Within DFT-r2SCAN, orthorhombic SrSi2B2O8 [Pnma] (at 300 K) is found to have a lattice thermal conductivity κ_L of 5.4 W/m·K, a κ_lat without phonon-isotope scattering of 5.5 W/m·K, a lattice thermal conductivity at a grain size of 100 nm of 3.8 W/m·K, a phononic thermal diffusivity of 2.5 mm²/s, an isochoric heat capacity per unit volume of 2.14 MJ/(m³ K) and an anharmonic linewidth/frequency (heat-capacity-weighted, %) of 1.3.
Within r2SCAN + spin-orbit coupling, p-type carriers in orthorhombic Cu2SiO3 [Imm2] (remark: The undoped crystal's own electrons and holes change the coefficient by 10 μV/K or more up to 10¹⁸ per cm³ at 600 K and up to 10¹⁹ at 900 K, and the second set's often at heavier doping and lower temperature too. Those values, of which some even have their sign reversed, hang on the gap, and on giving electrons and holes the same relaxation time. r2SCAN usually makes a gap too narrow. HSE06 gives these bands a gap of 2.34 eV; The holes are so heavy that they may hop rather than move in bands, which the calculation assumes) is found to have a S at carrier concentration 1e+18 cm⁻³ and T = 900 K of -426 μV K⁻¹, a S at carrier concentration 1e+19 cm⁻³ and T = 900 K of 380 μV K⁻¹, a S at carrier concentration 1e+20 cm⁻³ and T = 900 K of 485 μV K⁻¹ and a S at carrier concentration 1e+21 cm⁻³ and T = 900 K of 291 μV K⁻¹.
Within r2SCAN + spin-orbit coupling, conduction electrons in rhombohedral Mg4Te3Se [R3m] is found to have a S at carrier concentration 1e+18 cm⁻³ and T = 900 K of -462 μV K⁻¹, a S at carrier concentration 1e+19 cm⁻³ and T = 900 K of -270 μV K⁻¹ and a S at carrier concentration 1e+20 cm⁻³ and T = 900 K of -121 μV K⁻¹.
Mg4ZnO5 [C2/m] (at 300 K) was studied in DFT-r2SCAN, where its frequency at which the normalised accumulated lattice thermal conductivity for 100 nm crystallites reaches 50% equals 226 cm^-1 and its frequency at which the normalised accumulated lattice thermal conductivity for 100 nm crystallites reaches 90% equals 437 cm^-1.